Computed values

Fe3InGe2 in P6/mmm, (30-31) surface | r²SCAN | γ_surf 1.38 J m-2
GaSiO3 in C2/c, No. 15 | MPB, on r2SCAN with the gap of HSE06 | shortest wavelength with anomalous dispersion in a waveguide 705 nm
NdYBr3 (neodymium yttrium bromide) in C2/m, No. 12 | r2SCAN+rVV10 | bulk modulus B_0 26 GPa
Ni-Sn compound Ni3Sn7 in Im-3m, No. 229 | r²SCAN | shear modulus μ 17 GPa | elastic modulus 47 GPa
La3Sb2S in P-3m1, No. 164 | r2SCAN+rVV10 | formation energy from the elements -1.80 eV per atom
D022 niobium trialuminide | r²SCAN | theoretical density 4.59 g/cm³ | energy relative to the most stable decomposition products -79 meV atom⁻¹ | cohesive energy 4.79 eV per atom | density of states at the Fermi level 0.13 per eV per atom [expt.: NbAl3 (DO22, I4/mmm): density = 4.5 g/cm³ (approximate)]
Tl3TaO4 in Imm2 | r²SCAN | magnetic moment 0.00 Bohr magnetons per atom
BaMn2Sb2 (barium manganese antimonide) in I4/mmm, No. 139 | r²SCAN | phonon mean free path at 50% cumulative lattice thermal conductivity at 300 K (BTE, r2SCAN) 15.4 nm | r2SCAN BTE 4ph share of heat-carrying phonon scattering at T = 300 K 16.1 %
chalcopyrite magnesium germanium arsenide, temperature: 300 | HSE | lattice thermal cond. κ_latt ∥ c (T = 300 K, HSE06, Boltzmann eq.) 17.12 W/m·K
copper metavanadate in P-1, No. 2 | Boltzmann equation in r2SCAN+U | off-diagonal share of the phonon thermal conductivity at 300 K in an r2SCAN+U BTE calculation 8.00 % | mean fractional linewidth ⟨Γ/ω⟩ at T = 300 K from the r2SCAN+U phonon Boltzmann equation 2.80 %
YCoGa3Ge (yttrium cobalt gallium germanide) in Cmcm, No. 63, (100) surface, spin-restricted | r²SCAN | work function 4.23 eV
Ca-Pd compound Ca3Pd2 in I4/mmm, No. 139 | r2SCAN+rVV10 | theoretical density 4.38 g/cm³ | energy relative to the most stable decomposition products 63 meV atom⁻¹ | cohesive energy 3.64 eV per atom | density of states at the Fermi level 0.39 per eV per atom
Dy2TeS2 in Immm, No. 71 | HSE (remark: without LO-TO splitting) | highest-frequency Γ mode without LO–TO splitting 304 1/cm
Sr-Ni-Al compound SrNi2Al5 in Immm, No. 71 | r²SCAN | ratio of the two largest principal plasma energies (smaller/larger) 0.80 | flat-surface solar absorptance 40 % | visible light transmittance of a film 10 nm thick 26.1 % | −ε′/ε″ (555 nm) 0.00 | 555 nm reflectivity 51 % | polarization contrast in reflectance at 555 nm 14 points
Ca5Ge3 (calcium germanide) in I4/mcm, No. 140 | r²SCAN | energy width of the hyperbolic regime 0.00 eV | C* 9 | CIELAB L* 76 | a* -8 | CIELAB b* -3 | flat-surface solar absorptance 57 %
CsCuO (cesium copper oxide) in Cmcm, No. 63, (110) surface | r²SCAN | γ_surf 0.18 J m-2